First-principles data

r²SCAN predicts that orthorhombic La<sub>4</sub>PtSn<sub>3</sub> (Pmm2) has a La 5d PDOS per atom integrated over occupied states of 2.1, a normalized first moment of the occupied La 5d projected density of states about E<sub>F</sub> of -1.77 eV, a La 4f PDOS per atom integrated over occupied states of 0.1, a normalized first moment of the occupied La 4f projected density of states about E<sub>F</sub> of -1.47 eV, a Pt 5d PDOS per atom integrated over occupied states of 9.0 and a normalized first moment of the occupied Pt 5d projected density of states about E<sub>F</sub> of -3.02 eV.